* ionizing collision of an electron with a free NbOBr molecule producing NbBr + O⁺ + 2e: r2SCAN-D4//ωB97X-D3(BJ) (remark: not checked against measurements) thermochemical threshold E$_{th}$(0 K) 21.22 eV
* bare Ru(0001), C atom (bonded to H, C and S, and to Ru of the surface; one of 2 alike) of intact adsorbed thiophene, coverage 0.99 per nm²: r2SCAN+rVV10 (remark: at best metastable, as a reacted form is lower) C-H bond distance 1.08 Å, length of the C–C bond 1.43 Å, C-S bond distance 1.81 Å, bond length between adsorbate C and surface Ru 2.14 Å, vertical distance above the highest heavy atom of the adsorbate-free surface 2.2 Å
* wurtzite-type GaN with erbium substituted on 8.33% of the cation sites, stress-free, one quasi-random Ga44Er4N48 cell, uniform polarization reversal through the layered hexagonal structure: LDA (remark: not checked against measurements) ferroelectric switching barrier 408.4 meV per formula unit, relative energy of the reversed state (initial state = 0, dopants not redistributed) 0.2 meV per formula unit, half of the polarisation reversal 2P_s along the c-axis 130.2 μC cm⁻²
* reaction 2 Ni(tmeda)Cl2(g) + 8/7 SiH3CH3(g) → Ni2Si(s) + 2 tmeda(g) + 1/7 SiCl4(g) + 8/7 CH3(g) + 24/7 HCl(g), tmeda: tetramethylethylenediamine: optB88-vdW//rev-vdW-DF2 (remark: this method missed its lab check, putting depositions too far uphill) electronic contribution to the reaction energy 2.09 eV, reaction free energy at 200 °C with each gas at 1 bar -0.94 eV, reaction free energy at 300 °C with each gas at 1 bar -1.49 eV, reaction free energy at 400 °C with each gas at 1 bar -2.05 eV
* an extra Cu atom in amorphous W4N, relaxed from the largest voids, mean over sites: r2SCAN (remark: a learned potential made the glass) net atomic charge of Cu at its resting site from Bader analysis -0.26 e, volume of the Bader basin of Cu at its resting site 11.6 Å³, atomic magnetic moment of Cu at a local energy minimum 0.0 μ_B, d$_{min}$(Cu–X) at rest, X = any neighbouring atom 2.16 Å
* HfZrO4 [Pc], Ga on Hf's site, polar orthorhombic phase, Hf and Zr in alternate (001) planes, charge 0, spin 1/2, about C1 symmetry, nucleus: O with 1 Ga at 2.03 Å, 1 Hf at 2.36 Å and 1 Zr at 2.36 Å, with the most spin: HSE06 (remark: a lower, rearranged state exists) spin-up minus spin-down p occupation in the atom's PAW sphere 0.673 electrons
* otherwise clean pseudomorphic Si$_{0.5}$Ge$_{0.5}$(001)-2×1 on Si (−2.0% in-plane strain), reaction H* + H* → H2(g) (recombinative desorption) at neighbouring atoms of two dimers in one row (Si-H and Si-H), 2.36 nm² cell: transition-state theory on rev-vdW-DF2//r2SCAN+rVV10 (remark: r2SCAN+rVV10 missed its lab check on barriers; a higher saddle may lie on the way; one random arrangement of the alloy) log10 of the rate constant in s⁻¹ at 400 °C -1.4, log10 of the rate constant in s⁻¹ at 600 °C 2.2, log10 of the rate constant in s⁻¹ at 800 °C 4.5, log10 of the rate constant in s⁻¹ at 1000 °C 6.1
* free pair of neutral beryllium and carbon atoms, lowest electronic state found: scalar-relativistic r2SCAN ΔE from the lowest to the next-lowest electronic configuration found at R = 1 Å 0.15 eV, ΔE from the lowest to the next-lowest electronic configuration found at R = 1.1 Å 0.53 eV, ΔE from the lowest to the next-lowest electronic configuration found at R = 1.2 Å 0.04 eV, ΔE from the lowest to the next-lowest electronic configuration found at R = 1.3 Å 0.39 eV, ΔE from the lowest to the next-lowest electronic configuration found at R = 1.4 Å 0.61 eV
* conversion of Al(N(CH$_{3}$)$_{2}$)2 and TaBr$_{5}$ into Al(N(CH$_{3}$)$_{2}$)2Br and TaBr$_{4}$ (all adsorbed) on the aluminum-terminated (110) face of Al$_{3}$Ta: r2SCAN+rVV10//rev-vdW-DF2 (remark: this method puts whole depositions too far uphill) reaction energy at infinite separation of the adsorbed species -1.69 eV
* fluorinated α-Al$_{2}$O$_{3}$ (0001) surface with an F coverage of 15.3 nm⁻², reaction Al(OCH3)2* + F* + CH3OH(g) → Al(OCH3)3* + HF(g) at a top Al atom (originally bonded to 3 O and 3 F), 1.37 nm² cell: ωB97M-V//r2SCAN+rVV10 (remark: not checked against measurements; a state may be metastable) ligand uptake energy (negative = exothermic) 0.39 eV
* TiSi$_{2}$ [#70], shear displacement by [010] across the (001) plane, between atomic planes 2.13 Å apart, axes b < a < c: r2SCAN (remark: not checked against measurements) γ$_{us}$ (normal relaxation only) 2074 mJ/m², fraction of the full slip at which the generalized stacking fault energy peaks, relaxed only along the normal 0.31, maximum restoring stress, relaxation along the plane normal only 22.95 GPa
* the gas-phase oxidative addition RhCl(CO) + HI → RhHClI(CO): ωB97M-V//ωB97X-D3(BJ) (remark: this method missed its lab check on activation energies) ΔH‡(298 K) relative to separated reactants on the singlet surface -31.8 kJ/mol